DFT results

compound; symmetry; case; functional; remark; result
TaNiGe2Si2; F222; lattice parameters set to VNiGe2Si2 values; GGA-PBE; -; density of states N(E) averaged over approximately E_F ± 0.2 eV 0.597 states/eV per atom
Au2Cu2In3Sn; Pmm2; -1% biaxial strain in the (010) plane; GGA-PBE; doubtful; "density of states N(E) averaged over approximately E_F ± 0.2 eV 0.338 states/eV per atom; energy relative to the unstrained structure 0.311 meV atom⁻¹"
Sc4GeAlC2; P-6m2; ε_[0001] = -1.5%, uniaxial; GGA-PBEsol; -; density of states N(E) averaged over approximately E_F ± 0.2 eV 0.454 states/eV per atom
hcp zinc metal; P6_3/mmc; +1.5% isotropic strain within the (11-20) plane; GGA-PBEsol; -; "density of states N(E) averaged over approximately E_F ± 0.2 eV 0.191 states/eV per atom; ⟨v_F⟩ 14.01 10⁵ m/s; energy relative to the unstrained structure 3.103 meV atom⁻¹; mean biaxial stress (tension positive) 2.878 GPa"
WTiO4; Cmmm; +2.4% uniaxial strain along [001]; SCAN; -; density of states N(E) averaged over approximately E_F ± 0.2 eV 0.665 states/eV per atom
Cu4Ag2GaSn; Amm2; +2% biaxial strain in the (010) plane; r2SCAN+rVV10; -; density of states N(E) averaged over approximately E_F ± 0.2 eV 0.262 states/eV per atom
aluminium; I4_1/amd; -; PBEsol+D3; -; "density of states N(E) averaged over approximately E_F ± 0.2 eV 0.484 states/eV per atom; ⟨v_F⟩ 14.21 10⁵ m/s"
rock-salt lanthanum monosulphide; -; -; GGA-PBE; -; "density of states N(E) averaged over approximately E_F ± 0.2 eV 0.623 states/eV per atom; ⟨v_F⟩ 6.375 10⁵ m/s; modulus of rigidity (Hill average) 40.73 GPa; VRH Young's modulus 104.5 GPa; elastic stiffness constant C11 191.8 GPa; elastic stiffness constant C12 24.23 GPa"